Calculated properties

a TaWCr₂(1 1 0) slab (space group Fm3̄m) (6.4 Å thin film) was studied in MGGAC, where its average DOS within approximately ±0.2 eV of the Fermi level equals 1.203 states/eV per atom.
The (001) surface of CaWF6 (space group Fm-3m) (12.6 Å film) was studied in PBEsol, where its average DOS within approximately ±0.2 eV of the Fermi level equals 1.815 states/eV per atom.
Within HSEsol, Mg₄In₄Sn (space group I4/mmm) is found to have an average DOS within approximately ±0.2 eV of the Fermi level of 0.387 states/eV per atom.
The (11-20) surface of HfZrCTe (space group P-3m1) (5.2 Å film) was studied in rev-vdW-DF2, where its average DOS within approximately ±0.2 eV of the Fermi level equals 0.642 states/eV per atom.
Within PBEsol, a Sc₃RhCo₂(1 0 1) slab (space group P4/mmm) (11.8 Å thin film) (remark: doubtful) is found to have an average DOS within approximately ±0.2 eV of the Fermi level of 0.611 states/eV per atom.
RhAgTe₄ (space group P2/m) was studied in MVS, where its average DOS within approximately ±0.2 eV of the Fermi level equals 0.301 states/eV per atom.
a Li₂UN₂(112̄0) slab (space group P3̄m1) (5.2 Å thin film) was studied in PBEsol+SOC (remark: doubtful), where its average DOS within approximately ±0.2 eV of the Fermi level equals 1.110 states/eV per atom, its highest spin moment of any atom equals 0.596 μ_B and its maximum absolute site-resolved orbital moment m_orb equals 0.663 μ_B.
Within PBEsol, the (10-10) surface of Ni3Ga2Al (space group P-3m1) (10.5 Å film) is found to have an average DOS within approximately ±0.2 eV of the Fermi level of 0.518 states/eV per atom.
Within r2SCAN, a WRu₂Al(1 1 0) slab (space group Fm3̄m) (4.3 Å thin film) is found to have an average DOS within approximately ±0.2 eV of the Fermi level of 0.499 states/eV per atom.
a VB₃(112̄0) slab (space group R3̄m) (4.4 Å thin film) was studied in PBEsol, where its average DOS within approximately ±0.2 eV of the Fermi level equals 0.342 states/eV per atom.
Within BEEF-vdW, a Ba₂La₄Sb₃O₂(1 0 1) slab (space group I4/mmm) (4.8 Å thin film) is found to have an average DOS within approximately ±0.2 eV of the Fermi level of 1.251 states/eV per atom.
ZrCuGa (space group P6̄m2) was studied in HISS, where its average DOS within approximately ±0.2 eV of the Fermi level equals 0.186 states/eV per atom.
Within TM, a Pd₂AuZn₆(101̄0) slab (space group P6̄2m) (12.7 Å thin film) is found to have an average DOS within approximately ±0.2 eV of the Fermi level of 0.336 states/eV per atom.
an YbAuIn₂(0 0 1) slab (space group Cmcm) (15.0 Å thin film) was studied in r2SCAN (remark: doubtful), where its average DOS within approximately ±0.2 eV of the Fermi level equals 0.445 states/eV per atom.
a Ti₄CuGaN₂(112̄0) slab (space group P6̄m2) (4.4 Å thin film) was studied in LDA, where its average DOS within approximately ±0.2 eV of the Fermi level equals 0.858 states/eV per atom.
a Zr₂GaC MAX phase(112̄0) slab (8.2 Å thin film) was studied in PBEsol, where its average DOS within approximately ±0.2 eV of the Fermi level equals 0.705 states/eV per atom.
Within HSE06, Pd₈Sn (space group I4/mmm) is found to have an average DOS within approximately ±0.2 eV of the Fermi level of 0.634 states/eV per atom.
Within HSE06, the (110) surface of Sc3AgIn2 (space group P4/mmm) (9.5 Å film) (remark: doubtful) is found to have an average DOS within approximately ±0.2 eV of the Fermi level of 0.666 states/eV per atom.
Within r2SCAN, a LaFeCoB₂(1 0 0) slab (space group I4̄m2) (5.4 Å thin film) is found to have an average DOS within approximately ±0.2 eV of the Fermi level of 0.671 states/eV per atom.
a ThPt₂(0 0 1) slab (space group I4/mmm) (14.3 Å thin film) was studied in HSE06, where its average DOS within approximately ±0.2 eV of the Fermi level equals 0.265 states/eV per atom.
an IrRh₃(1 1 1) slab (space group Pm3̄m) (10.9 Å thin film) was studied in mBEEF, where its average DOS within approximately ±0.2 eV of the Fermi level equals 1.402 states/eV per atom.
Within HSE06, the (100) surface of Sc2ZnAl2 (space group P4/mbm) (9.8 Å film) is found to have an average DOS within approximately ±0.2 eV of the Fermi level of 0.637 states/eV per atom.
Within HSE12s, Mg6Y2Zr (space group P6/mmm) is found to have an average DOS within approximately ±0.2 eV of the Fermi level of 0.756 states/eV per atom.
YNi₂Al₂ (space group I4/mmm) was studied in LDA, where its average DOS within approximately ±0.2 eV of the Fermi level equals 0.668 states/eV per atom.
Within HSE03, a Hf₂Zr₂NbN₅(1 1 0) slab (space group I4mm) (4.5 Å thin film) is found to have an average DOS within approximately ±0.2 eV of the Fermi level of 0.400 states/eV per atom.
Li2CdSb (space group Fm-3m) was studied in r2SCAN, where its average DOS within approximately ±0.2 eV of the Fermi level equals 0.261 states/eV per atom.
Within optB88-vdW, a thin film exposing the (100) face of Rh₂CoSe₆ (thickness ≈ 9 Å, indices referred to the ordered cell, Te substituted for the outermost Se) (remark: doubtful: the average over energy may be far from the value at the Fermi level itself, and can even change the other way) is found to have an average DOS within approximately ±0.2 eV of the Fermi level of 0.718 states/eV per atom.
The (100) surface of RuCoNiAl (space group I-4m2) (7.2 Å film) was studied in r2SCAN, where its average DOS within approximately ±0.2 eV of the Fermi level equals 0.617 states/eV per atom, its spin polarization near the Fermi level equals -20.77 % and its highest spin moment of any atom equals 1.858 μ_B.
The (110) surface of TaPd (space group P4/nmm) (11.6 Å film) was studied in r2SCAN+SOC, where its average DOS within approximately ±0.2 eV of the Fermi level equals 0.706 states/eV per atom.
Within HSE06, an ordered Fe₂Ga₀.₅Al₂.₅(1 1 0) slab (space group P4/mmm) (4.1 Å thin film) is found to have an average DOS within approximately ±0.2 eV of the Fermi level of 0.286 states/eV per atom, a spin polarization near the Fermi level of 4.83 % and a highest spin moment of any atom of 2.959 μ_B.
Ti2Pd3 (space group Cmcm) was studied in r2SCAN, where its average DOS within approximately ±0.2 eV of the Fermi level equals 0.707 states/eV per atom.
Within HSE06, a Hf₄NbC₂N₃(0 1 0) slab (space group Cm) (6.8 Å thin film) (remark: doubtful) is found to have an average DOS within approximately ±0.2 eV of the Fermi level of 0.226 states/eV per atom.